{"formula": "PdPtZrSc", "case": "(110)-oriented slab, approximately 9 Å thick, with Cu on the outermost Pd sites", "xc": "N12", "work function Φ [eV]": 3.20}
{"formula": "AlCoFe4", "case": "(110)-oriented slab, approximately 8 Å thick, with Ga on the outermost Al sites", "xc": "GGA-PBEsol", "work function Φ [eV]": 4.86}
{"formula": "SnAlZn2Ba", "sg": "#107", "case": "(100) facet, 6.9 Å thick", "xc": "HSE12+SOC", "work function Φ [eV]": 3.55}
{"formula": "AlZn3Sc4", "sg": "#166", "case": "(11-20) facet, 9.4 Å thick", "xc": "GGA-PBEsol", "work function Φ [eV]": 3.87}